1. excess Sb atom in non-crystalline InGaZnO4, EF at midgap: DFT (r2SCAN) (remark: not checked against measurements; a learned potential made the glass; the cell was lower at charge +3 and +4, which isn't counted) stable charge state q 5 e
2. excess Rh atom in non-crystalline HfSiO4, EF at midgap: DFT (r2SCAN) (remark: not checked against measurements; a learned potential made the glass) stable charge state q 1 e
3. excess Sb atom in non-crystalline Si3N4, EF at midgap: HSE06 on r2SCAN geometries (remark: not checked against measurements; a learned potential made the glass; the guest binds to a flaw of the glass in some cells) stable charge state q 1 e
4. Si (Fd-3m), interstitial H at the Frank partial of interstitial type, Burgers vector 1/3⟨111⟩, line along ⟨110⟩, fault plane (111), core structure: 5/7 ring, with every atom fourfold, one defect per 15.4 Å of line: HSE06 on r2SCAN geometries (remark: not checked against measurements) stable q (core site, EF − EV = Eg/2) 0.00 e, most stable charge state in the bulk with the Fermi level at mid-gap 1 e, (+1/0) transition level above the bulk valence band maximum for the defect at the dislocation core 0.54 eV, +1/-1 charge-state transition energy in the bulk crystal, away from the dislocation, referenced to the bulk valence band edge 0.81 eV